Relaxed structures from a DFT study of these cases:
- an O vacancy with added 2 F near the interface of amorphous SiO2 on β-Ga2O3(-201)
- an O vacancy near the interface of amorphous SiO2 on β-Ga2O3(-201)

They can include metastable forms and reference structures, such as a clean host or a free molecule. Learned potentials proposed many of the starting structures, and made any amorphous part.

A periodic cell (F2Ga60O155Si33), relaxed in HSE06:
250
Lattice="10.5862 0 0 0.3246 10.5813 0 0 0 27.0751" pbc="T T T"
Ga 8.002 0.589 0.338
Ga 4.106 6.814 0.402
Ga 10.277 2.907 0.622
Ga 1.775 4.763 0.692
O 9.77 1.136 0.819
O 3.511 5.155 0.929
O 5.836 7.176 0.939
O 8.058 9.399 0.869
O 1.421 3.048 1.148
O 9.004 6.588 1.058
O 2.043 0.367 1.205
O 10.782 8.915 1.238
Ga 6.391 8.848 1.297
O 6.939 1.645 1.354
O 3.022 8.011 1.379
O 4.114 2.378 1.461
O 9.073 3.89 1.528
O 6.306 4.482 1.453
O 5.128 10.107 1.46
O 0.825 6.007 1.633
Ga 7.454 3.227 2.244
Ga 4.579 4.069 2.222
Ga 9.049 8.453 2.232
Ga 0.152 0.093 2.25
Ga 5.322 1.206 2.28
Ga 6.6 6.103 2.333
Ga 2.481 2.091 2.401
Ga 1.461 7.559 2.422
Ga 3.528 9.614 2.384
Ga 9.701 5.47 2.519
O 7.229 8.011 2.958
O 9.53 10.055 3.219
O 0.791 1.518 3.299
O 1.717 9.317 3.306
O 3.491 0.725 3.424
O 5.798 2.861 3.413
O 3.002 3.649 3.414
O 7.983 5.342 3.431
O 5.098 5.673 3.383
O 10.081 7.301 3.388
O 6.373 0.099 3.574
O 8.542 2.275 3.594
O 4.557 8.539 3.628
O 0.146 4.374 3.684
O 2.331 6.517 3.74
Ga 8.039 0.604 4.116
Ga 10.23 2.681 4.161
Ga 1.855 4.806 4.191
Ga 4.05 6.88 4.211
Ga 6.212 9.048 4.213
Ga 5.618 3.06 5.217
Ga 9.955 7.318 5.249
Ga 1.558 9.417 5.19
Ga 3.43 0.915 5.265
Ga 7.8 5.213 5.266
O 5.111 1.389 5.816
O 7.304 3.539 5.809
O 9.492 5.645 5.848
O 1.051 7.761 5.809
O 3.232 9.82 5.813
O 8.749 8.506 5.941
O 0.072 0.02 5.974
O 7.916 0.698 5.989
O 2.261 2.109 6.029
O 10.101 2.792 6.023
O 4.46 4.238 6.019
O 1.682 4.898 6.047
O 6.608 6.414 5.971
O 6.043 9.162 6.029
O 3.863 7.028 6.05
Ga 0.704 1.536 7.042
Ga 8.327 2.439 7.023
Ga 2.904 3.642 7.019
Ga 5.075 5.789 7.013
Ga 2.092 6.661 7.014
Ga 7.224 7.922 7.041
Ga 9.412 10.029 6.988
Ga 6.117 0.339 7.062
Ga 10.521 4.532 7.061
Ga 4.247 8.788 7.075
O 9.518 1.193 8.046
O 3.284 5.399 8.004
O 5.464 7.556 8.026
O 7.647 9.661 8.023
O 6.779 1.864 8.062
O 1.1 3.285 8.086
O 8.957 3.955 8.083
O 0.575 6.065 8.104
O 2.704 8.162 8.09
O 4.871 10.345 8.053
O 6.108 4.729 8.235
O 8.28 6.817 8.219
O 10.444 8.922 8.187
O 1.716 0.456 8.284
O 3.918 2.598 8.278
Ga 5.607 3.055 8.823
Ga 7.788 5.154 8.822
Ga 9.959 7.264 8.785
Ga 1.528 9.365 8.826
Ga 3.395 0.935 8.9
Ga 3.124 5.483 9.811
Ga 9.392 1.266 9.91
Ga 5.266 7.7 9.881
Ga 7.515 9.734 9.894
Ga 0.958 3.381 9.953
O 4.789 5.996 10.348
O 7.001 8.034 10.339
O 9.236 10.154 10.338
O 0.469 1.72 10.523
O 2.623 3.864 10.492
O 9.832 7.274 10.642
O 4.187 8.938 10.63
O 3.206 1.148 10.712
O 5.592 3.202 10.663
O 7.675 5.205 10.683
O 1.327 9.294 10.664
O 6.056 0.268 10.752
O 10.348 4.527 10.826
O 8.279 2.288 10.974
O 2.131 6.574 10.973
Ga 5.789 4.915 11.583
Ga 7.937 6.99 11.598
Ga 10.24 9.156 11.633
Ga 0.334 6.16 11.704
Ga 2.719 8.464 11.738
Ga 6.546 1.788 11.764
Ga 8.83 3.947 11.783
Ga 1.505 0.779 11.9
Ga 3.651 2.75 11.851
Ga 4.723 10.45 11.902
O 8.619 8.628 12.393
O 4.184 4.443 12.536
O 10.42 0.16 12.641
O 4.898 1.581 12.645
O 6.315 6.426 12.553
O 2.966 10.091 12.64
F 7.154 3.65 12.668
Ga 2.96 5.744 12.675
O 2.015 2.353 12.845
O 8.938 5.91 12.926
O 0.674 7.854 12.861
O 1.27 5.163 12.984
O 3.612 7.368 13.004
O 5.665 9.315 13.143
O 7.528 0.709 13.326
O 9.747 3.001 13.294
Ga 9.242 1.251 13.457
Ga 7.433 9.478 13.463
Ga 0.909 3.518 13.731
Ga 5.359 7.557 13.736
F 5.683 3.764 14.434
Si 8.386 6.537 14.402
Si 0.56 7.828 14.506
O 7.348 7.805 14.45
O 9.732 7.216 15.017
O 0.789 9.368 14.994
O 1.651 6.824 15.127
O 7.73 5.276 15.231
O 1.036 4.104 15.432
O 4.858 7.174 15.438
O 9.348 0.668 15.536
Si 6.719 4.053 15.571
O 7.543 2.654 15.773
Si 1.531 5.495 16.07
Si 0.562 10.53 16.078
O 1.271 1.201 16.202
Si 8.115 1.337 16.496
O 3.07 5.332 16.53
O 3.413 2.85 16.717
O 5.663 4.36 16.751
Si 4.887 7.946 16.807
O 6.971 0.28 16.91
O 3.913 9.277 16.861
Si 4.088 4.254 17.146
O 0.487 5.872 17.243
O 6.417 8.437 17.155
Si 2.172 2.014 17.329
O 0.492 9.774 17.477
O 8.952 1.735 17.799
Si 6.771 9.744 18.016
O 4.348 7.133 18.117
O 2.95 0.953 18.229
O 1.284 2.917 18.341
O 8.144 4.177 18.316
Si 3.801 10.033 18.297
O 4.177 4.578 18.743
Si 10.629 6.275 18.726
O 5.37 10.112 18.799
O 9.029 6.482 18.925
Si 0.973 9.236 18.936
Si 8.508 2.748 18.972
O 6.406 6.073 19.14
O 0.704 7.672 19.127
O 7.986 9.499 19.062
Si 4.792 6.023 19.187
O 2.572 9.374 19.16
Si 7.857 5.445 19.301
O 7.13 2.208 19.627
Si 0.676 3.483 19.741
O 0.552 5.09 19.695
O 9.787 2.832 19.945
O 10.533 10.067 19.893
Si 8.982 9.766 20.316
O 4.244 6.335 20.663
O 7.947 4.867 20.803
O 1.54 3.135 21.037
Si 6.904 1.541 21.092
O 8.038 0.405 21.166
O 5.412 0.936 21.209
O 9.101 8.511 21.331
O 3.272 10.321 21.741
Si 7.237 4.31 22.145
Si 4.367 5.705 22.149
Si 4.132 0.807 22.186
O 7.211 2.69 22.184
O 5.698 4.787 22.217
O 3.528 2.276 22.392
Si 2.354 3.366 22.406
O 3.047 4.821 22.485
O 0.889 8.782 22.573
Si 9.831 8.602 22.779
Si 2.156 9.787 22.85
O 4.517 6.929 23.174
O 8.161 4.867 23.332
O 1.175 0.578 23.358
O 9.24 9.932 23.501
O 4.71 0.345 23.62
O 9.359 7.27 23.568
O 1.365 3.124 23.696
O 3.087 9.208 24.03
Si 8.276 6.221 24.203
Si 0.822 1.755 24.374
O 6.791 6.783 24.363
O 9.819 1.612 24.637
Si 5.252 7.189 24.603
Si 4.398 9.921 24.693
Si 8.954 0.226 24.852
O 5.431 8.755 25.028
O 7.636 0.679 25.629
O 8.749 5.811 25.666
O 4.33 6.519 25.716
O 1.483 1.511 25.852
O 9.951 9.743 25.897
O 3.675 0.143 26.04
O 0.264 7.264 26.285
O 1.823 9.428 26.309
Si 2.189 0.271 26.644
O 0.168 4.647 26.691
Si 0.396 8.814 26.669
Si 9.85 6.067 26.791

A periodic cell (F2Ga60O155Si33, charge +2), relaxed in HSE06:
250
Lattice="10.5862 0 0 0.3246 10.5813 0 0 0 27.0751" pbc="T T T"
Ga 8.003 0.6 0.315
Ga 4.105 6.821 0.374
Ga 10.289 2.917 0.572
Ga 1.769 4.785 0.671
O 9.758 1.159 0.832
O 3.508 5.166 0.949
O 5.835 7.167 0.944
O 8.054 9.416 0.874
O 8.995 6.592 1.053
O 2.048 0.398 1.198
O 1.424 3.072 1.152
Ga 6.386 8.85 1.244
O 10.776 8.927 1.235
O 6.932 1.658 1.348
O 3.026 8.017 1.361
O 5.13 10.116 1.441
O 4.127 2.407 1.496
O 9.08 3.893 1.506
O 6.301 4.487 1.495
O 0.828 6.015 1.635
Ga 0.136 0.102 2.236
Ga 7.493 3.215 2.236
Ga 9.05 8.461 2.221
Ga 5.342 1.18 2.28
Ga 4.535 4.135 2.266
Ga 2.435 2.085 2.406
Ga 6.62 6.154 2.358
Ga 1.459 7.577 2.402
Ga 3.519 9.622 2.35
Ga 9.708 5.481 2.502
O 7.224 8.021 2.954
O 9.53 10.058 3.223
O 0.78 1.518 3.307
O 1.723 9.331 3.291
O 3.506 0.752 3.402
O 5.77 2.902 3.4
O 2.998 3.646 3.421
O 7.982 5.334 3.421
O 5.105 5.688 3.392
O 10.075 7.308 3.381
O 6.371 0.122 3.58
O 8.529 2.283 3.598
O 4.551 8.558 3.613
O 0.14 4.38 3.676
O 2.333 6.526 3.724
Ga 8.048 0.601 4.122
Ga 10.223 2.692 4.16
Ga 1.84 4.827 4.186
Ga 4.039 6.909 4.208
Ga 6.207 9.061 4.2
Ga 5.614 3.08 5.232
Ga 9.956 7.335 5.239
Ga 1.557 9.432 5.174
Ga 3.427 0.933 5.251
Ga 7.803 5.227 5.263
O 5.109 1.405 5.803
O 7.303 3.55 5.798
O 9.491 5.663 5.842
O 1.053 7.777 5.801
O 3.232 9.841 5.8
O 8.75 8.52 5.939
O 0.074 0.033 5.97
O 7.914 0.71 5.989
O 2.261 2.126 6.022
O 10.095 2.804 6.019
O 4.451 4.259 6.013
O 1.678 4.916 6.04
O 6.605 6.425 5.963
O 3.86 7.046 6.047
O 6.042 9.176 6.019
Ga 6.123 0.349 7.049
Ga 0.701 1.552 7.03
Ga 8.327 2.451 7.024
Ga 2.893 3.664 7.017
Ga 5.072 5.807 7.012
Ga 2.086 6.681 7.014
Ga 7.227 7.934 7.029
Ga 9.416 10.039 6.983
Ga 10.515 4.551 7.054
Ga 4.246 8.804 7.06
O 9.521 1.204 8.042
O 3.278 5.417 8.004
O 5.463 7.571 8.018
O 7.644 9.675 8.018
O 4.874 10.357 8.046
O 6.773 1.878 8.055
O 1.097 3.303 8.077
O 8.953 3.971 8.075
O 0.571 6.082 8.103
O 2.705 8.184 8.089
O 6.104 4.741 8.233
O 8.271 6.835 8.225
O 10.437 8.939 8.191
O 1.713 0.478 8.286
O 3.915 2.618 8.276
Ga 5.606 3.069 8.823
Ga 7.785 5.167 8.82
Ga 9.953 7.279 8.785
Ga 1.523 9.384 8.817
Ga 3.396 0.952 8.872
Ga 3.119 5.5 9.813
Ga 9.398 1.278 9.901
Ga 0.945 3.407 9.938
Ga 5.267 7.704 9.867
Ga 7.515 9.75 9.88
O 4.785 6.009 10.346
O 9.227 10.173 10.35
O 6.989 8.063 10.351
O 0.48 1.736 10.515
O 2.62 3.869 10.482
O 9.821 7.299 10.646
O 4.175 8.945 10.621
O 6.052 0.296 10.745
O 3.245 1.137 10.714
O 5.573 3.21 10.67
O 7.665 5.219 10.682
O 1.319 9.322 10.661
O 10.344 4.551 10.814
O 8.277 2.325 10.921
O 2.127 6.593 10.976
Ga 5.787 4.931 11.579
Ga 7.934 7.001 11.591
Ga 10.234 9.174 11.641
Ga 6.583 1.819 11.747
Ga 0.317 6.177 11.712
Ga 2.683 8.45 11.711
Ga 3.62 2.803 11.844
Ga 8.836 3.954 11.774
Ga 4.747 10.436 11.838
Ga 1.452 0.821 11.921
O 8.605 8.648 12.404
O 4.177 4.471 12.539
O 6.31 6.443 12.546
O 4.884 1.598 12.609
O 2.963 10.12 12.591
O 10.398 0.184 12.652
F 7.155 3.64 12.653
Ga 2.95 5.77 12.71
O 2.012 2.374 12.846
O 8.942 5.932 12.918
O 0.678 7.885 12.853
O 1.264 5.173 12.973
O 3.603 7.405 13.007
O 5.655 9.344 13.125
O 7.518 0.745 13.293
O 9.749 3.008 13.281
Ga 9.238 1.266 13.533
Ga 7.421 9.518 13.461
Ga 0.898 3.541 13.75
Ga 5.361 7.581 13.715
F 5.696 3.777 14.419
Si 8.392 6.55 14.402
O 7.34 7.826 14.435
Si 0.561 7.861 14.507
O 9.727 7.253 15.005
O 0.797 9.401 14.982
O 1.651 6.845 15.101
O 7.73 5.296 15.219
O 1.022 4.14 15.437
O 4.89 7.198 15.43
O 9.342 0.688 15.523
Si 6.725 4.065 15.569
O 7.553 2.667 15.754
Si 1.54 5.528 16.071
Si 0.564 10.55 16.088
O 1.263 1.225 16.2
Si 8.109 1.359 16.509
O 3.1 5.361 16.465
O 3.393 2.885 16.698
O 5.666 4.372 16.74
Si 4.891 7.972 16.821
O 3.91 9.292 16.848
O 6.966 0.296 16.899
Si 4.09 4.276 17.133
O 6.423 8.455 17.142
Si 2.167 2.039 17.332
O 0.523 5.923 17.252
O 0.478 9.78 17.472
O 8.959 1.752 17.797
Si 6.774 9.761 18.016
O 4.342 7.147 18.108
O 2.972 0.979 18.205
O 1.281 2.934 18.343
O 8.142 4.187 18.307
Si 3.8 10.053 18.29
O 4.159 4.605 18.724
Si 10.634 6.297 18.74
O 5.367 10.117 18.79
O 9.031 6.491 18.911
Si 0.961 9.26 18.945
Si 8.511 2.764 18.977
O 6.402 6.084 19.12
O 0.698 7.697 19.15
O 2.562 9.41 19.146
O 7.989 9.517 19.052
Si 4.789 6.04 19.186
Si 7.855 5.458 19.291
O 7.131 2.215 19.619
O 0.558 5.105 19.696
Si 0.678 3.498 19.751
O 9.788 2.849 19.95
O 10.521 10.099 19.892
Si 8.972 9.785 20.319
O 4.238 6.353 20.659
O 7.938 4.88 20.793
O 1.554 3.14 21.036
Si 6.888 1.558 21.087
O 8.011 0.411 21.172
O 5.387 0.97 21.195
O 9.097 8.523 21.323
O 3.253 10.348 21.746
Si 7.224 4.326 22.135
Si 4.357 5.723 22.147
Si 4.125 0.821 22.192
O 7.199 2.708 22.176
O 5.689 4.81 22.214
O 3.517 2.282 22.448
Si 2.35 3.38 22.416
O 3.04 4.837 22.488
O 0.882 8.8 22.567
Si 9.828 8.613 22.768
Si 2.143 9.806 22.85
O 4.505 6.95 23.177
O 8.143 4.887 23.325
O 1.157 0.587 23.386
O 9.233 9.939 23.5
O 4.73 0.315 23.605
O 9.364 7.282 23.567
O 1.34 3.148 23.695
O 3.07 9.222 24.034
Si 8.266 6.243 24.183
Si 0.791 1.784 24.367
O 6.793 6.838 24.354
O 9.787 1.639 24.635
Si 5.244 7.196 24.601
Si 4.382 9.931 24.692
Si 8.932 0.245 24.835
O 5.374 8.75 25.102
O 7.612 0.691 25.621
O 8.725 5.821 25.657
O 4.354 6.466 25.711
O 1.427 1.552 25.872
O 9.929 9.779 25.91
O 3.646 0.199 26.016
O 0.248 7.283 26.284
O 1.808 9.453 26.315
Si 2.163 0.305 26.623
O 0.163 4.665 26.683
Si 0.379 8.837 26.655
Si 9.83 6.084 26.767
